r2SCAN meta-GGA run on N on O's site with added H near the interface of amorphous Al2O3 on amorphous InGaZnO4, 6.6 Å into the amorphous InGaZnO4 from interface 2 (remark: one site in one model; one charge is only metastable; the glass itself may hold the carrier; the passivant doesn't stay bonded at the defect; includes a wider rearrangement of the stack; an unsure charge correction; the same calculation in HSE06 missed its lab check) finished: +4/+3 trap level above the valence band edge of amorphous InGaZnO4 = 1.67 eV